{"formula": "ordered In₀.₅Al₀.₂₅Ga₀.₂₅N", "sg": "Pm", "xc": "DFT (LDA)", "alloy formation enthalpy from the Pm parent compounds InGaN₂ and InAlN₂ [meV per atom]": -0.272}